According to r²SCAN, orthorhombic La-Zn compound LaZn3 (space group Cmcm, orthorhombic) has a field gradient Vzz (La) of 6.99 ×10²¹ V/m², a field gradient's asymmetry (La) of 0.64, a quadrupole coupling size (La) of 34.8 MHz and a highest NQR line (La) of 7.14 MHz.
At the r²SCAN level, La3Cu2In4 (space group C2/m) shows a field gradient Vzz (Cu) of 6.72 ×10²¹ V/m², a field gradient's asymmetry (Cu) of 0.12, a quadrupole coupling size (Cu) of 35.7 MHz and a highest NQR line (Cu) of 17.9 MHz.
At the r²SCAN level, monoclinic lithium scandium aluminum sulfide (Li3Sc2AlS6) (space group C2/m, monoclinic) shows a field gradient Vzz (Sc) of 0.37 ×10²¹ V/m², a field gradient's asymmetry (Sc) of 0.20, a quadrupole coupling size (Sc) of 1.96 MHz, a highest NQR line (Sc) of 0.418 MHz, a field gradient Vzz (Al) of -0.31 ×10²¹ V/m² and a field gradient's asymmetry (Al) of 0.42.
According to r²SCAN, orthorhombic Ti4CN2 (space group Cmcm, orthorhombic) has a field gradient Vzz (C) of 1.89 ×10²¹ V/m², a field gradient's asymmetry (C) of 0.66, a field gradient Vzz (N) of -0.71 ×10²¹ V/m², a field gradient's asymmetry (N) of 0.10, a quadrupole coupling size (N) of 0.353 MHz and a highest NQR line (N) of 0.274 MHz.
At the r²SCAN level, tetragonal silver gold germanide (AgAu6Ge) (space group P4/mmm, tetragonal) shows a field gradient Vzz (Ag) of 0.52 ×10²¹ V/m², a field gradient's asymmetry (Ag) of 0.00, a field gradient Vzz (Ge) of 1.47 ×10²¹ V/m², a field gradient's asymmetry (Ge) of 0.00, a quadrupole coupling size (Ge) of 6.96 MHz and a highest NQR line (Ge) of 1.16 MHz.
According to r2SCAN+U+rVV10, monoclinic copper plutonium bromide (Cu2PuBr6) (space group P21/c, monoclinic) has a field gradient Vzz (Cu) of 1.45 ×10²¹ V/m², a field gradient's asymmetry (Cu) of 0.91, a quadrupole coupling size (Cu) of 7.71 MHz and a highest NQR line (Cu) of 4.35 MHz.
According to r2SCAN+U, monoclinic K2MnCl4F2 (space group C2/m, monoclinic) has a field gradient Vzz (K) of -0.95 ×10²¹ V/m², a field gradient's asymmetry (K) of 0.74, a quadrupole coupling size (K) of 1.38 MHz, a highest NQR line (K) of 0.749 MHz, a field gradient Vzz (Mn) of -4.79 ×10²¹ V/m² and a field gradient's asymmetry (Mn) of 0.01.
According to r²SCAN, rhombohedral La-Co-In-Ga compound La6CoIn2Ga (space group R-3, rhombohedral) has a field gradient Vzz (Ga) of 11.8 ×10²¹ V/m², a field gradient's asymmetry (Ga) of 0.01, a quadrupole coupling size (Ga) of 48.7 MHz and a highest NQR line (Ga) of 24.3 MHz.
According to r²SCAN, hexagonal gadolinium zinc germanide (GdZnGe) (space group P63/mmc, hexagonal) has a field gradient Vzz (Zn) of 2.37 ×10²¹ V/m², a field gradient's asymmetry (Zn) of 0.03, a quadrupole coupling size (Zn) of 7.00 MHz, a highest NQR line (Zn) of 2.10 MHz, a field gradient Vzz (Ge) of -3.01 ×10²¹ V/m² and a field gradient's asymmetry (Ge) of 0.03.
According to r2SCAN+rVV10, monoclinic C8H24N7Ta (space group C2/m, monoclinic) has a field gradient Vzz (Ta) of -37.1 ×10²¹ V/m², a field gradient's asymmetry (Ta) of 0.79, a quadrupole coupling size (Ta) of 2847 MHz and a highest NQR line (Ta) of 570 MHz.
At the r2SCAN+U level, orthorhombic La2CoO4 shows a field gradient Vzz (La) of -15.1 ×10²¹ V/m², a field gradient's asymmetry (La) of 0.29, a quadrupole coupling size (La) of 75.2 MHz, a highest NQR line (La) of 16.0 MHz, a field gradient Vzz (Co) of -10.5 ×10²¹ V/m² and a field gradient's asymmetry (Co) of 0.21.
At the r²SCAN level, Ni12GeSb3 (space group P4/mmm) shows a field gradient Vzz (Ge) of -1.18 ×10²¹ V/m², a field gradient's asymmetry (Ge) of 0.00, a quadrupole coupling size (Ge) of 5.59 MHz and a highest NQR line (Ge) of 0.931 MHz.
According to r²SCAN, tetragonal Zr-Mn-Cu compound Zr3Mn2Cu (space group P4/mmm, tetragonal) has a field gradient Vzz (Mn) of -0.77 ×10²¹ V/m², a field gradient's asymmetry (Mn) of 0.00, a quadrupole coupling size (Mn) of 6.11 MHz, a highest NQR line (Mn) of 1.83 MHz, a field gradient Vzz (Cu) of -1.07 ×10²¹ V/m² and a field gradient's asymmetry (Cu) of 0.00.
According to r²SCAN, BaPdZrS3 (space group P21/m) has a field gradient Vzz (Ba) of -7.27 ×10²¹ V/m², a field gradient's asymmetry (Ba) of 0.05, a quadrupole coupling size (Ba) of 41.5 MHz, a highest NQR line (Ba) of 20.8 MHz, a field gradient Vzz (Zr) of -6.28 ×10²¹ V/m² and a field gradient's asymmetry (Zr) of 0.69.
At the r²SCAN level, YZrCu4Si4 (space group P4/mmm) shows a field gradient Vzz (Y) of 2.79 ×10²¹ V/m², a field gradient's asymmetry (Y) of 0.00, a field gradient Vzz (Zr) of 0.19 ×10²¹ V/m², a field gradient's asymmetry (Zr) of 0.00, a quadrupole coupling size (Zr) of 0.824 MHz and a highest NQR line (Zr) of 0.247 MHz.
According to r²SCAN, tetragonal Nb-Pd-Ga compound NbPd9Ga2 (space group P4/mmm, tetragonal) has a field gradient Vzz (Nb) of 0.90 ×10²¹ V/m², a field gradient's asymmetry (Nb) of 0.00, a quadrupole coupling size (Nb) of 6.95 MHz, a highest NQR line (Nb) of 1.16 MHz, a field gradient Vzz (Ga) of 0.37 ×10²¹ V/m² and a field gradient's asymmetry (Ga) of 0.00.